RaSO4 (Pnma): calculated and measured properties

Formation energy. Calculations give -2.415 eV/atom with r2SCAN meta-GGA. In the lab it is -1471.1 kJ/mol, or -2.5412 eV/atom (formation enthalpy, 298 K), -1473 kJ/mol, or -2.544 eV/atom (formation enthalpy, orthorhombic, 298 K) and -352 kcal/mol, or -2.54 eV/atom (formation enthalpy, 298 K).

Density. Calculations give 5.74 g/cm³ with r2SCAN meta-GGA. Measurements give 5.77 g/cm³.